(010) surface of fluorinated β-Ga<sub>2</sub>O<sub>3</sub>, 11.6 F atoms/nm², reaction Ga(CH3)* + F* + CH4(g) → Ga(CH3)2* + HF(g) at a top Ga atom (originally bonded to 3 F and 2 O), 1.37 nm^2 surface supercell by rev-vdW-DF2//r2SCAN+rVV10 (remark: not checked against measurements; a state may be metastable; the surface is metastable, as it has a lower form) => reaction energy ΔE for taking up the ligand 1.87 eV
fluorinated α-Al<sub>2</sub>O<sub>3</sub>(0001) with 10.2×10¹⁴ F/cm², reaction Al(CH3)* + F* + Al(CH3)3(g) → Al(CH3)2* + AlF(CH3)2(g) at a top Al atom (originally bonded to 3 F and 3 O), surface: rebuilt, cell area: 1.37 nm² by rev-vdW-DF2//r2SCAN+rVV10 (remark: not checked against measurements; a state may be metastable; the starting site has a lower form; the surface has many rebuilt forms, and lower ones may exist) => reaction energy ΔE for taking up the ligand 0.95 eV
SnO<sub>2</sub> (rutile, P4₂/mnm, clean (110) surface), reaction Sn* + CH3OH(g) → Sn(OCH3)* + H* (on O) at a top Sn atom (originally bonded to 5 O), 1.29 nm^2 surface supercell by rev-vdW-DF2//r2SCAN+rVV10 (remark: not checked against measurements; sensitive to the slab's thickness) => reaction energy ΔE for taking up the ligand -1.76 eV
beta-ZrF<sub>4</sub> (-111), reaction Zr* + F* + SiBr4(g) → ZrBr* + SiFBr3(g) at a top Zr atom (originally bonded to 6 F), 1.80 nm^2 surface supercell by HSE06-D3(BJ)//r2SCAN+rVV10 (remark: not checked against measurements) => reaction energy ΔE for taking up the ligand -0.24 eV
HfF4(100) with one added HfF4 unit, reaction Hf(hfac)3* + F* + Hhfac(g) → Hf(hfac)4* + HF(g) at the added Hf atom (originally bonded to 6 F), 1.52 nm² cell by ωB97M-V//r2SCAN+rVV10 (remark: not checked against measurements; a state may be metastable; crowded by its periodic images) => reaction energy ΔE for taking up the ligand 0.30 eV
bare rutile TiO2(110), reaction Ti* + Hhfac(g) → Ti(hfac)* + H* (on O) at a top Ti atom (originally bonded to 5 O), 1.15 nm² cell by ωB97M-V//r2SCAN+rVV10 (remark: not checked against measurements; sensitive to the slab's thickness) => reaction energy ΔE for taking up the ligand -2.34 eV
pristine amorphous HfO<sub>2</sub> surface, reaction Hf(Me2amd)* + H(Me2amd)(g) → Hf(Me2amd)2* + H* (on O) (Me2amd = N,N'-dimethylacetamidinate) at a top Hf atom (originally bonded to 5 O), 1.19 nm^2 surface supercell by ωB97M-V//r2SCAN+rVV10 (remark: not checked against measurements; a state may be metastable; one patch of a glass that a learned potential made) => reaction energy ΔE for taking up the ligand -0.52 eV
α-AlF3(01-12) at its fivefold site, reaction Al(CH3)2* + F* + CH4(g) → Al(CH3)3* + HF(g) at a top Al atom (originally bonded to 5 F), 1.92 nm² cell by r2SCAN+rVV10 (remark: not checked against measurements; a state may be metastable; includes a rearrangement of the surface) => reaction energy ΔE for taking up the ligand 3.05 eV